Formula, Symmetry, Theory, net magnetic moment μ [μB/atom]
2H-WSe2, P63/mmc, r²SCAN+D4, 0.00
GaAlF4, P21/m, r²SCAN+D4, 0.00